Ca2ScO3 [Immm] was studied in r²SCAN, where its stiffness matrix element C44 equals 86.0 GPa, its stiffness matrix element C55 equals 110 GPa and its stiffness matrix element C66 equals 87.4 GPa.

Ir5MgSc4 [P4/mmm, no. 123] was studied in r²SCAN, where its stiffness matrix element C11 equals 280 GPa, its stiffness matrix element C12 equals 123 GPa, its stiffness matrix element C13 equals 122 GPa, its stiffness matrix element C33 equals 283 GPa, its stiffness matrix element C44 equals 91.3 GPa and its stiffness matrix element C66 equals 96.7 GPa.

CaAl2O4 [P63] was studied in r²SCAN, where its stiffness matrix element C11 equals 176 GPa, its stiffness matrix element C12 equals 83.4 GPa, its stiffness matrix element C13 equals 40.1 GPa, its stiffness matrix element C33 equals 116 GPa and its stiffness matrix element C44 equals 43.1 GPa.

Ga2ZnTe3Se [P1, no. 1] was studied in r2SCAN+rVV10, where its stiffness matrix element C44 equals 33.2 GPa, its stiffness matrix element C55 equals 33.2 GPa, its stiffness matrix element C66 equals 32.5 GPa, its stiffness matrix element C14 equals 0.3 GPa, its stiffness matrix element C15 equals -4.2 GPa and its stiffness matrix element C16 equals 3.3 GPa.

UN [R-3m, no. 166] was studied in r²SCAN, where its stiffness matrix element C11 equals 315 GPa, its stiffness matrix element C12 equals 119 GPa, its stiffness matrix element C13 equals 142 GPa, its stiffness matrix element C33 equals 262 GPa, its stiffness matrix element C44 equals 107 GPa and its stiffness matrix element C14 equals -22.0 GPa.

alpha-Al2BaGe2 was studied in r²SCAN, where its stiffness matrix element C11 equals 90.9 GPa, its stiffness matrix element C12 equals 34.8 GPa, its stiffness matrix element C13 equals 33.8 GPa, its stiffness matrix element C22 equals 114 GPa, its stiffness matrix element C23 equals 28.8 GPa and its stiffness matrix element C33 equals 127 GPa.

Within r²SCAN, Fe3Sr8N8 [C2/m, no. 12] is found to have a stiffness matrix element C46 of 2.2 GPa.

Al2YLa6 [C2/m, no. 12] was studied in r²SCAN, where its stiffness matrix element C11 equals 57.1 GPa, its stiffness matrix element C12 equals 25.6 GPa, its stiffness matrix element C13 equals 22.2 GPa, its stiffness matrix element C22 equals 56.8 GPa, its stiffness matrix element C23 equals 18.4 GPa and its stiffness matrix element C33 equals 50.4 GPa.

AgF3 [Pnma] was studied in r²SCAN, where its stiffness matrix element C44 equals 10.1 GPa, its stiffness matrix element C55 equals 36.2 GPa and its stiffness matrix element C66 equals 9.1 GPa.

Within r²SCAN, Zr3SbN [Cmcm, no. 63] is found to have a stiffness matrix element C44 of 67.3 GPa, a stiffness matrix element C55 of 92.9 GPa and a stiffness matrix element C66 of 110 GPa.

BaAgInF6 [P312] was studied in r²SCAN, where its stiffness matrix element C11 equals 70.3 GPa, its stiffness matrix element C12 equals 56.1 GPa, its stiffness matrix element C13 equals 42.8 GPa, its stiffness matrix element C33 equals 48.8 GPa, its stiffness matrix element C44 equals 22.7 GPa and its stiffness matrix element C15 equals 4.5 GPa.

Ca2PtZn [P21/m] was studied in r²SCAN, where its stiffness matrix element C11 equals 77.5 GPa, its stiffness matrix element C12 equals 39.7 GPa, its stiffness matrix element C13 equals 30.9 GPa, its stiffness matrix element C22 equals 84.0 GPa, its stiffness matrix element C23 equals 38.1 GPa and its stiffness matrix element C33 equals 68.1 GPa.

RhRu3Y4 [P4/mmm, no. 123] was studied in r²SCAN, where its stiffness matrix element C11 equals 182 GPa, its stiffness matrix element C12 equals 102 GPa, its stiffness matrix element C13 equals 72.0 GPa, its stiffness matrix element C33 equals 213 GPa, its stiffness matrix element C44 equals 40.5 GPa and its stiffness matrix element C66 equals 70.4 GPa.

Within r²SCAN, Y2Pd4InSi3 [P-4m2] is found to have a stiffness matrix element C11 of 184 GPa, a stiffness matrix element C12 of 78.7 GPa, a stiffness matrix element C13 of 122 GPa, a stiffness matrix element C33 of 174 GPa, a stiffness matrix element C44 of 50.2 GPa and a stiffness matrix element C66 of 45.5 GPa.

ordered Mg0.5Hg0.5Se [C2/m, no. 12] was studied in r2SCAN+rVV10, where its stiffness matrix element C46 equals 1.7 GPa.

Al2Ga3Ca3 [Cmcm, no. 63] was studied in r²SCAN, where its stiffness matrix element C11 equals 100 GPa, its stiffness matrix element C12 equals 40.8 GPa, its stiffness matrix element C13 equals 21.3 GPa, its stiffness matrix element C22 equals 88.0 GPa, its stiffness matrix element C23 equals 29.9 GPa and its stiffness matrix element C33 equals 101 GPa.

Within r²SCAN, CoHf2Si2 [C2/m, no. 12] is found to have a stiffness matrix element C44 of 126 GPa, a stiffness matrix element C55 of 112 GPa, a stiffness matrix element C66 of 126 GPa, a stiffness matrix element C15 of -4.7 GPa, a stiffness matrix element C25 of 6.1 GPa and a stiffness matrix element C35 of 7.4 GPa.

Within r²SCAN, La2Ag4ZnGa3 [P-4m2] is found to have a stiffness matrix element C11 of 119 GPa, a stiffness matrix element C12 of 49.4 GPa, a stiffness matrix element C13 of 75.3 GPa, a stiffness matrix element C33 of 98.4 GPa, a stiffness matrix element C44 of 29.7 GPa and a stiffness matrix element C66 of 16.3 GPa.

Within r²SCAN, VGaO4 [C2/m, no. 12] is found to have a stiffness matrix element C46 of -0.8 GPa.

Within r²SCAN, Pt2Mg4LaBa [Amm2, no. 38] is found to have a stiffness matrix element C11 of 78.6 GPa, a stiffness matrix element C12 of 49.8 GPa, a stiffness matrix element C13 of 24.2 GPa, a stiffness matrix element C22 of 79.7 GPa, a stiffness matrix element C23 of 39.9 GPa and a stiffness matrix element C33 of 73.2 GPa.

Within r²SCAN, Ir3RhV2 [Cmmm, no. 65] is found to have a stiffness matrix element C11 of 475 GPa, a stiffness matrix element C12 of 228 GPa, a stiffness matrix element C13 of 232 GPa, a stiffness matrix element C22 of 481 GPa, a stiffness matrix element C23 of 213 GPa and a stiffness matrix element C33 of 470 GPa.

Zn2AgMgSr [Imm2, no. 44] was studied in r²SCAN, where its stiffness matrix element C11 equals 60.3 GPa, its stiffness matrix element C12 equals 39.3 GPa, its stiffness matrix element C13 equals 41.0 GPa, its stiffness matrix element C22 equals 60.2 GPa, its stiffness matrix element C23 equals 41.1 GPa and its stiffness matrix element C33 equals 73.0 GPa.

Within r2SCAN+rVV10, PdSe2O5 [C2/c, no. 15] is found to have a stiffness matrix element C11 of 61.0 GPa, a stiffness matrix element C12 of 15.3 GPa, a stiffness matrix element C13 of 7.7 GPa, a stiffness matrix element C22 of 57.4 GPa, a stiffness matrix element C23 of 24.0 GPa and a stiffness matrix element C33 of 48.4 GPa.

Y2RhAgGa4 [Amm2] was studied in r²SCAN, where its stiffness matrix element C11 equals 150 GPa, its stiffness matrix element C12 equals 93.8 GPa, its stiffness matrix element C13 equals 52.1 GPa, its stiffness matrix element C22 equals 175 GPa, its stiffness matrix element C23 equals 69.3 GPa and its stiffness matrix element C33 equals 175 GPa.

WMo3B4 [Amm2] was studied in r²SCAN, where its stiffness matrix element C11 equals 584 GPa, its stiffness matrix element C12 equals 195 GPa, its stiffness matrix element C13 equals 223 GPa, its stiffness matrix element C22 equals 565 GPa, its stiffness matrix element C23 equals 228 GPa and its stiffness matrix element C33 equals 555 GPa.

Y6Te3Se2 [R-3m, no. 166] was studied in r2SCAN+rVV10, where its stiffness matrix element C11 equals 113 GPa, its stiffness matrix element C12 equals 29.2 GPa, its stiffness matrix element C13 equals 57.7 GPa, its stiffness matrix element C33 equals 98.8 GPa, its stiffness matrix element C44 equals 48.3 GPa and its stiffness matrix element C14 equals -22.7 GPa.

GaNiTi [P63/mmc, no. 194] was studied in r²SCAN, where its stiffness matrix element C11 equals 301 GPa, its stiffness matrix element C12 equals 125 GPa, its stiffness matrix element C13 equals 92.6 GPa, its stiffness matrix element C33 equals 205 GPa and its stiffness matrix element C44 equals 60.3 GPa.

Al4IrRh2Co [R-3m, no. 166] was studied in r²SCAN, where its stiffness matrix element C11 equals 363 GPa, its stiffness matrix element C12 equals 136 GPa, its stiffness matrix element C13 equals 117 GPa, its stiffness matrix element C33 equals 380 GPa, its stiffness matrix element C44 equals 87.6 GPa and its stiffness matrix element C14 equals -30.8 GPa.

ZnCuAgSiTe4 [I-4, no. 82] was studied in r2SCAN+rVV10, where its stiffness matrix element C16 equals -0.3 GPa.

Zn2Au2AgCu2 [C2/m, no. 12] was studied in r²SCAN, where its stiffness matrix element C11 equals 175 GPa, its stiffness matrix element C12 equals 124 GPa, its stiffness matrix element C13 equals 109 GPa, its stiffness matrix element C22 equals 147 GPa, its stiffness matrix element C23 equals 123 GPa and its stiffness matrix element C33 equals 145 GPa.

BaCu2Ga5 [Immm] was studied in r²SCAN, where its stiffness matrix element C11 equals 109 GPa, its stiffness matrix element C12 equals 54.0 GPa, its stiffness matrix element C13 equals 36.1 GPa, its stiffness matrix element C22 equals 152 GPa, its stiffness matrix element C23 equals 28.3 GPa and its stiffness matrix element C33 equals 113 GPa.

Within r²SCAN, Au6PdCr2 [C2/m, no. 12] is found to have a stiffness matrix element C44 of 58.4 GPa, a stiffness matrix element C55 of 46.2 GPa, a stiffness matrix element C66 of 57.1 GPa, a stiffness matrix element C15 of 6.7 GPa, a stiffness matrix element C25 of -3.0 GPa and a stiffness matrix element C35 of 7.1 GPa.